Formula & Space group & Case & Functional & Remark & γ$_{surf}$ [J/m²] \\
\hline
(02$\bar{2}$1)-oriented rhombohedral Ba$_2$SrPd$_2$ surface & R$\bar{3}$ & - & r²SCAN & perhaps lowered by a distortion & 0.48 \\
(31$\bar{1}$)-oriented monoclinic Mg$_2$Ni$_3$O$_8$ surface & C2/m & spin polarisation off & r2SCAN+U & may be polar & 1.56 \\